Relaxed structures from a DFT study of HfI4 adsorbed on bare monoclinic ZrO2(-111)

They can include metastable forms and reference structures, such as a clean host or a free molecule. Learned potentials proposed many of the starting structures, and made any amorphous part.

A slab (HfI4O72Zr36), relaxed in r2SCAN+rVV10 with the first 36 atoms held:
113
Lattice="11.9703 0 0 -4.9808 11.1149 0 0 0 30" pbc="T T F"
O 8.003 3.232 5
O 2.352 6.937 5
O -3.298 10.642 5
O 10.682 0.442 5.446
O 5.032 4.147 5.446
O -0.619 7.852 5.446
O 4.436 0.532 5.537
O -1.214 4.237 5.537
O 5.106 7.942 5.537
O 8.232 0.659 5.926
Zr 9.528 2.347 5.899
O 2.582 4.364 5.926
Zr 3.877 6.052 5.899
O -3.069 8.069 5.926
Zr -1.773 9.757 5.899
O 1.8 2.027 6.142
O 8.12 5.732 6.142
O 2.47 9.437 6.142
Zr 3.832 2.599 6.155
Zr -1.819 6.304 6.155
Zr 4.501 10.009 6.155
Zr 6.307 0.128 6.431
Zr 0.589 0.353 6.428
Zr 0.657 3.833 6.431
Zr 6.909 4.058 6.428
Zr 6.976 7.538 6.431
Zr 1.258 7.763 6.428
O 5.876 2.143 6.948
O 0.226 5.848 6.948
O 6.546 9.553 6.948
O -0.562 2.257 7.149
O 5.758 5.962 7.149
O 0.108 9.667 7.149
O 8.593 3.098 7.498
O 2.943 6.803 7.498
O -2.708 10.508 7.498
O 3.775 2.948 8.135
O -1.88 6.655 8.136
O 4.445 10.377 8.138
O 6.697 0.217 8.515
O 1.042 3.913 8.513
O 7.364 7.628 8.512
O 0.243 0.311 8.742
O 6.561 4.005 8.733
O 0.912 7.718 8.739
Zr 5.544 2.063 9.049
Zr -0.108 5.779 9.042
Zr 6.208 9.486 9.066
O 4.25 0.47 9.206
O -1.395 4.173 9.217
O 4.918 7.882 9.186
Zr -0.289 2.299 9.316
Zr 6.046 6.001 9.28
Zr 0.397 9.711 9.303
Zr 8.614 3.61 9.508
Zr 2.968 7.318 9.517
Zr -2.683 10.982 9.498
O 9.742 1.728 9.616
O 4.091 5.427 9.587
O -1.559 9.13 9.588
Zr 2.811 3.853 9.736
Zr 8.461 0.115 9.773
Zr -2.862 7.547 9.764
O 1.793 1.874 10.069
O 8.096 5.595 10.06
O 2.449 9.303 10.078
O 7.305 1.983 10.307
O 1.643 5.682 10.289
O -3.997 9.4 10.304
O 4.572 2.95 10.655
O -1.086 6.649 10.652
O 5.209 10.331 10.669
O 6.056 6.518 11.293
O 0.423 10.228 11.324
O -0.222 2.805 11.37
O 3.257 7.317 11.636
O 8.938 3.66 11.656
O -2.38 11.058 11.665
O 2.459 3.746 11.829
O -3.221 7.477 11.847
O 8.117 0.048 11.887
Zr 1.537 1.759 12.215
Zr 7.686 2.061 12.376
Zr 7.735 5.577 12.356
Zr 2.038 5.743 12.375
Zr 2.103 9.233 12.371
Zr -3.604 9.481 12.443
O 0.196 0.204 12.495
Zr 4.532 3.327 12.634
O 6.56 3.876 12.602
Zr -1.115 7.009 12.623
O 0.915 7.536 12.653
Zr 5.177 10.708 12.696
O 5.785 1.545 12.934
Zr -1.292 3.606 12.904
O 0.135 5.158 12.937
Zr 5.123 7.269 12.898
O 6.438 8.952 12.868
Zr -0.495 10.957 12.966
O -1.611 8.979 13.104
O 9.608 1.698 13.188
O 3.329 1.797 13.284
O 3.911 5.352 13.255
O -2.343 5.477 13.278
O 3.969 9.108 13.317
O 6.65 6.372 13.792
O 1.032 10.057 13.818
O 0.432 2.507 13.931
I -2.932 10.656 15.383
Hf 0.212 1.837 15.676
I 5.298 10.878 15.941
I 10.132 3.735 16.063
I 1.998 3.04 17.323
